DFT results

PBEsol predicts that a thin (100)-oriented layer of hafnium dioxide (~10 Å thick, outermost O replaced by S) has a mean distance to the nearest neighbour of 2.090 Å, a height between the outermost atoms of 10.88 Å and a distance from a replaced site to the nearest atom of the rest of the film of 2.398 Å.